| compound | space group | case | functional | remark | E<sub>f</sub> [eV] |
|---|---|---|---|---|---|
| orthorhombic ordered Ge<sub>0.4</sub>Si<sub>0.6</sub> | #44 | V<sub>Si</sub> (q = 0) (site 3 of 6), 30-atom cell, Ge-rich | r2SCAN+rVV10 | - | 3.55 |
| monoclinic ordered Mg<sub>0.6</sub>Zn<sub>0.4</sub>O | #12 | Mg<sub>Zn</sub> (q = 0), 30-atom cell, from the pure elements | DFT-PBEsol | - | -2.88 |
| SnSi3Ge4 | I212121 | neutral Ge vacancy (next to 2 Si and 2 Sn), 32-atom cell, from the pure elements | AM05 | doubtful: it includes the strain energy of another functional's geometry | 1.89 |
| rhombohedral Bi<sub>2</sub>Te<sub>3</sub> | #166 | V<sub>Bi</sub> (q = 0), under +1% of biaxial strain in the (0001) plane, 35-atom cell, Bi-rich | SevenNet-0+D3(BJ) (machine-learned potential) | - | 1.41 |